Calculations on SbAs3O2S4 in Cm with r2SCAN+D3(BJ) (remark: doubtful: the cell and its end members may not have kept one structure) yield a ΔE_mix vs. Cmc21 As2OS2 and Cmc21 Sb2OS2 of 35.38 meV per atom.